[r2SCAN+rVV10] CaTiO3 (perovskite, 8 f.u. cell, 2 La in place of Ca, 2 Ga in place of Ti), one quasi-random cell, stress-free, space group Pm (remark: not checked against measurements): ⟨La–X⟩ bond length = 2.543 Å, shortest bond distance involving lanthanum = 2.388 Å, effective co-ordination number of lanthanum = 8.5, greatest distance of any La atom from its ideal site = 0.21 Å, ⟨Ca–X⟩ bond length = 2.491 Å, shortest bond distance involving calcium = 2.294 Å
[rev-vdW-DF2] CCN adsorbed on the (10-12) facet of TaSi2 with Si as the terminating layer (remark: the surface itself rearranges): net Bader charge of the adsorbate = -2.07 e, work function change upon adsorption at one adsorbate per 1.53 nm² = -0.11 eV, wavenumber of the stiffest harmonic adsorbate mode = 1781 cm-1
[scalar-relativistic r2SCAN] an isolated pair of neutral F and Bi atoms, lowest electronic state found, classical scattering by the repulsive part of the potential, by centre-of-mass energy (remark: not checked against measurements): diffusion cross section at 100 eV = 3.56 Å², diffusion cross section at 300 eV = 2.18 Å², diffusion cross section at 1000 eV = 1.11 Å², diffusion cross section at 3000 eV = 0.542 Å²
[HSE06] zincblende boron monophosphide, Y-for-B substitution (Y(B)), charge q = 0, with off-site relaxation of Y (remark: from a small supercell, whose images affect the defect strongly): smallest eigenvalue of the on-site force-constant matrix of Y = 9.8 eV/Å², on-site IFC of Y (intermediate axis) = 26.0 eV/Å², on-site force constant of Y along the stiffest direction = 26.0 eV/Å²
[transition-state theory on ωB97M-V//r2SCAN+rVV10] a-HfO2 with a surface OH coverage of 6.7 per nm², reaction [C4H9S]* + HfCp2Cl2 → Cl* + [C4H9S]Hf(C5H5)2Cl (HfCp2Cl2 = dichlorobis(cyclopentadienyl)hafnium) at a full inhibitor layer of butanethiol (bound by BuSH + OH* → C4H9S* + H2O; 3.3 per nm²), A = 1.19 nm², P = 10 Pa (remark: not checked against measurements; one patch of a glass that a learned potential made; the separated products may be too high; with estimated vibrations): Arrhenius desorption energy E_des of the gaseous product, T = 250 °C = 1.19 eV, base-10 logarithm of the product desorption rate constant in s⁻¹ at 250 °C = 9.1
[ωB97X-D3(BJ)] gas-phase reaction HfCl4 + SiH(OSiH3)3 → HfHCl3 + SiCl(OSiH3)3, second reactant: a molecular model of a hydride; surface modeled: silica: length of the newly formed Hf–H bond in the first product = 1.83 Å, Mayer bond order between the newly bonded Hf and H atoms in the first product = 0.98, charge on Hf in the first product from Hirshfeld population analysis = 0.66 e, d(Si–Cl) of the new bond in the second product = 2.06 Å, Si-Cl Mayer BO (bond formed, product 2) = 1.12, reaction-site Si charge in product 2 (Hirshfeld partitioning) = 0.57 e
[harmonic transition-state theory on optB88-vdW//rev-vdW-DF2] cyclo[CH2CH2CH2CH2CHCH](ads) → cyclo[CH2CH2CH2CHCHCH](ads) + H(ads) over Si-terminated Mo5Si3 (110) (remark: the same calculation in rev-vdW-DF2 missed its lab check on barriers): base-10 logarithm of the forward reaction rate constant in s⁻¹ at 200 °C = 5.0, base-10 logarithm of the forward reaction rate constant in s⁻¹ at 300 °C = 6.4, base-10 logarithm of the forward reaction rate constant in s⁻¹ at 400 °C = 7.3, lg(k_rev/s⁻¹) at 300 °C, site-normalised, unit coverages = 7.8, log10 of the reaction probability per gas-surface collision at 300 °C = -0.1
[CCSD(T)//PBE0-D3(BJ)] gas-phase reaction Lu(NMe2)3 → LuH(NMe2)2 + MeN=CH2 (remark: not checked against measurements; the saddle lies below the separated products): ΔH‡ (298 K), one step = 98.0 kJ mol⁻¹
[r2SCAN+rVV10] amorphous SiO2 with 4.1 OH per nm², reaction O-H* + O-Zr(NEtMe)3* → (O)2Zr(NEtMe)2* + HNEtMe (later ligand exchange; following O-H* + Zr(NEtMe)4 → O-Zr(NEtMe)3* + HNEtMe; the grafted Zr is bonded to one O of the surface), 1.45 nm² cell (remark: may be largely strain; one patch of a glass that a learned potential made): zero-point vibrational contribution to the energy of reaction to the separated products = 0.05 eV
[r²SCAN] non-crystalline InGaZnO4 formed by cooling at 270 kelvin per picosecond, Ga atom (bonded to 4 O; 3.21 Å from the defect) at interstitial H (charge -1; as a hydroxyl; nearest metals Zn at 2.5 Å, In at 2.5 Å, In at 2.7 Å, Zn at 2.7 Å and Zn at 2.8 Å) (remark: not checked against measurements; a learned potential made the glass; the structure isn't a minimum in HSE06; it may ionize in a larger cell; metals trap two of the electrons, and in HSE06 such forms are almost never as stable as charge +1; includes a lasting rearrangement of the glass; without the cell's charged background, about 0.2 eV higher per unit of positive charge; with the core hole its sign may differ): initial-state contribution to the Ga 1s binding energy shift from the average over Ga atoms in the defect-free film = -0.14 eV, Ga 1s binding energy shift without final-state effects, relative to the same atom in the absence of the defect = 0.13 eV
[LAK on r2SCAN geometries] amorphous gallium-zinc oxide (2:1 Ga:Zn), Ga atom (bonded to 4 O at 1.80 to 2.00 Å), no defects, quench #2 (remark: such values missed their lab check; a learned potential made the glass): ⁷¹Ga quadrupole coupling constant (C_Q) = 23.7 MHz
[optB88-vdW//rev-vdW-DF2] the reaction Al(C2H5)3Cl* → Al(C2H5)3* + Cl* on Al/Co-terminated CoAl(110) (remark: this method puts whole depositions too far uphill): ΔE of reaction with adsorbates at infinite separation = -0.50 eV
[scalar-relativistic CCSD(T)] Ge + Tl system (two neutral atoms in free space), lowest state identified, atoms colliding head-on, vs. initial relative kinetic energy (remark: not checked against measurements): minimum approach distance at an energy of 300 eV = 0.933 Å
[ωB97M-V//ωB97X-D3(BJ)] gas-phase dissociation MoCl4(NCMe)⁻ → MoCl3(NCMe)⁻ + Cl, NCMe: acetonitrile (remark: not checked against measurements): dissociation energy at 0 K = 3.62 eV
[PBEsol] anatase-type TiO2 containing 1 oxygen vacancy and 1 Ti-site Be for every 16 formula units, most favorable arrangement found, P1 symmetry, no external stress (remark: not checked against measurements): lowest zone-centre optical mode frequency (47-atom cell, LO–TO splitting neglected) = 70 cm-1, Gamma-point frequency of the top optical branch (47-atom cell, nonanalytic term omitted) = 936 cm-1
[r2SCAN-D4//ωB97X-D3(BJ)] the gas-phase dissociative ionization e⁻ + Ir(allyl)(CO) → Ir(allyl) + CO⁺ + 2 e⁻ (remark: not checked against measurements): thermodynamic threshold energy at 0 K = 16.77 eV
[PBE0-D3(BJ) on r2SCAN+rVV10 geometries] hydrogenated amorphous silicon carbide (SiC:H) with 42% H (modelled as Si40C44H60), one CO2 molecule, at one cell's lowest site, centred 1.94 Å from the nearest atom of the undisturbed glass, closest contact C to H 2.09 Å (remark: not checked against measurements; the glass is a bond-switching model; for the intact gas, which may also react with the glass): gas insertion energy E_ins (w.r.t. the free gas, negative for binding) = 0.48 eV
[TASK on r2SCAN geometries] 4H-SiC:Ga (P63mc, 1.56% of Si sites, [Ga] = 7.6×10²⁰ cm⁻³), periodic neutral impurity centers of 3m symmetry, hexagonal site with a first shell of 4 C, pristine r2SCAN lattice vectors, non-SOC calculation (remark: the same calculation in HSE06 missed its lab check; another form is close in energy, and other methods may prefer it): optical effective mass of the undoped host at the same hole concentration in the rigid-band approximation = 1.05 mₑ, unscreened free-carrier plasma energy from rigid emptying of the undoped host's valence bands to the same hole concentration = 0.999 eV
[rev-vdW-DF2//r2SCAN+rVV10] bare Ru(0001), reaction CoCp2 → Co(C5H5)* + C5H5* (CoCp2 = bis(cyclopentadienyl)cobalt), 1.01 nm² cell (remark: not checked against measurements): reaction energy with the products still adsorbed, referenced to the separated reactants = -4.06 eV
[r²SCAN] MnP-type RhSi(010) under a thin melt-quenched TiN layer, layer of 44 atoms per nm², mean of 2 samples, 142 Å² surface cell (remark: not checked against measurements; a learned potential made the layer; so thin a layer can crystallize, which makes the result depend on the cell): share of surface-reflected electrons that conserve k∥ = 0.61, fraction of electrons reflected into a different band = 0.59
[PBEsol ΔSCF on r2SCAN+rVV10 geometries] bare (100) face of TiN, Ru atom (in O3Ru; bonded to 3 O, and to N of the surface) of the adsorbed product of the step RuO4 → RuO3* + O*, θ = 0.86 nm⁻² (remark: not checked against measurements; may be in another magnetic state; the product may have lower forms; less sure for a transition metal in a compound): ΔBE(Ru 3d5/2) vs. Ru bonded to 4 O in gas-phase RuO4, after adding the work function Φ of the adsorbate-free surface = -12.11 eV
[HSE06] vacant O site near the boundary between non-crystalline Al2O3 and non-crystalline In3GaZn2O8, d = 2.6 Å from interface 1 into a-In3GaZn2O8, first shell 3 In / 1 Zn, E_F = E_V (a-In3GaZn2O8), μ ref. O2 molecule (remark: one site in one model; not converged with the cell's size; not checked against measurements): formation energy (q = +1) = 1.25 eV
[r²SCAN] an extra Cu atom in amorphous ZrO2, charge +2, mean over cells (remark: a learned potential made the glass): Bader charge on the copper (Cu) atom before migration = 1.16 e, net spin moment at the start of migration = 1 μ_B, shortest interatomic distance to Cu in the initial state of migration = 1.93 Å, lattice strain energy of the amorphous network before the migration jump = 2.28 eV
[transition-state theory on HSE06-D3(BJ)//r2SCAN+rVV10] wz-CoO(0001) with 5.7 bridging OH nm⁻², as a model of the native oxide on cobalt, reaction O-H* + SiMe3(NMe2) → O-SiMe3* + HNMe2 (SiMe3(NMe2) = (dimethylamino)trimethylsilane), A = 1.40 nm², P = 10 Pa (remark: r2SCAN+rVV10 missed its lab check on sticking probabilities; a lower path may exist; the saddle may be that of another motion; with estimated vibrations): log10 of the net rate per site in s⁻¹ at 150 °C, for this reaction in the absence of competing ones = -7.9, log10 of the net rate per site in s⁻¹ at 250 °C, for this reaction in the absence of competing ones = -6.8, log10 of the net rate per site in s⁻¹ at 350 °C, for this reaction in the absence of competing ones = -6.1, log10 of the net rate per site in s⁻¹ at 450 °C, for this reaction in the absence of competing ones = -5.6
[B2GP-PLYP-D3(BJ)//ωB97X-D3(BJ)] gas-phase reaction e + Pt(CO)4 → CO⁺ + Pt(CO)3 + 2e (remark: not checked against measurements): thermodynamic threshold energy at 0 K = 14.76 eV
[r2SCAN-D4//ωB97X-D3(BJ)] the product complex of the gas-phase silylation WOF4 + Si2H6 → WO(SiH3)F3 + SiH3F, singlet (remark: not checked against measurements): H(298 K) − ΣH(free reactants, 298 K) = -9.1 kJ mol⁻¹
[r²SCAN] wz-AlN with a cation-site In concentration of 16.7%, zero pressure, single Al40In8N48 SQS realization, uniform (no nucleation or domain walls) switching through the layered hexagonal structure (remark: the same calculation in r2SCAN+rVV10 missed its lab check; real films switch at far lower fields): intrinsic E_c from the steepest slope of the path (forward) = 36.7 MV/cm, intrinsic E_c from the steepest slope of the path (backward) = 36.6 MV/cm
[RPBE on r2SCAN+rVV10 geometries] single Nb atom on free-standing graphene with a three-atom vacancy (remark: not checked against measurements; leaving the opening costs more): E_b for penetration through the sheet, from the landing site = 0.02 eV
[transition-state theory on optB88-vdW//r2SCAN+rVV10] a-Si3N4 surface bearing 4.3 NH2 groups and 4.3 NH groups per nm², reaction RuO4 → RuO4* (in which the surface's Si-N bond parts) at a full inhibitor layer of benzenethiol (bound by PhSH + NH2* → C6H5S* + NH3; 3.4 per nm²), less one molecule per cell,, A = 1.16 nm², P = 10 Pa (remark: not checked against measurements; a higher saddle may lie on the way; from a constrained structure, not a true saddle; its edge-sharing tetrahedra may be unusually reactive; one patch of a glass that a learned potential made; the slab has a lower form; with estimated vibrations): log10 of the forward rate constant from the adsorbed state (s⁻¹) at 250 °C = -14.2
[r2SCAN+rVV10//rev-vdW-DF2] dissociation AlH(Me-amd)* → AlH* + Me-amd* on the Ir(111) surface, Me-amd: N,N'-dimethylacetamidinate (remark: the same calculation in rev-vdW-DF2 missed its lab check; a bond is so stretched that an adsorbate may be little more than its pieces): forward barrier E_a,fwd, referenced to the adsorbed reactant = 0.73 eV
[HSE06] Ga vacancy near the interface of Al2O3 on GaN(0001), 1.6 Å deep in GaN from interface 2, the N-polar (000-1) face of GaN in contact with Al2O3, 4-fold N coordinated (remark: one site in one model; this method missed its lab check): effective correlation energy U for defect charge q = -1 = 0.62 eV
[optB88-vdW//rev-vdW-DF2] conversion of adsorbed Al(CH3)2 and adsorbed RuCl2(CO)3 into adsorbed Al(CH3)2Cl and adsorbed RuCl(CO)3 on Al-terminated RuAl(100) (remark: this method puts whole depositions too far uphill): ΔE of reaction with adsorbates at infinite separation = -1.18 eV